tungsten carbide in Cmcm by RPBE => average DOS within approximately ±0.2 eV of the Fermi level 0.421 states/eV per atom, mean magnitude of the group velocity on the Fermi surface 7.184 10⁵ m/s
InFe3O6 in R3, +2% biaxial strain in the (0001) plane by PBEsol+U => net magnetization 0.50 μB per atom
NaSi2N3 in Cmc2_1, -0.8% axial strain in the [010] direction by PET-OMAD-S (machine-learned potential) => E_strain 0.568 meV/atom, σ (uniaxial, tension positive) -2.157 GPa
Co8SiN in P-42m by GGA-PBEsol => a-axis lattice constant 3.402 Å, length of lattice vector c 9.749 Å, crystal density 7.559 g/cm3, mean distance to the closest neighbouring atom 1.998 Å
CdZnGa4O8 in C2/m, -1% biaxial strain in the (001) plane by GFN1-xTB (tight binding) => cell volume per atom 11.3 A^3/atom
LaCuHf2O6 in P4/mmm by GGA-PBE => me* 0.42 m₀
aluminum nitride by rSCAN => theoretical electronic band gap 4.96 eV; vs expt.: band gap 6.2 eV (wurtzite, 300 K, direct)
Sn2LaNbO6 in C2/m by HSE06@PBE => theoretical electronic band gap 2.57 eV
HfWO4 in I-4m2 by r²SCAN => average DOS within approximately ±0.2 eV of the Fermi level 0.444 states/eV per atom
V2InSbO6 in P1 by r²SCAN => net magnetization 0.00 μB per atom
Ge2BiSb3Te8 in Pm by MACE-MPA-0 (machine-learned potential) => minimum optical phonon frequency ω_min at the Γ point (imaginary modes negative) 12.67 cm-1
Pt6GeSi2 in P-62m, -3% uniaxial strain along [11-20] by GGA-PBEsol => average DOS within approximately ±0.2 eV of the Fermi level 0.215 states/eV per atom, E_strain 2.600 meV/atom, σ (uniaxial, tension positive) -2.075 GPa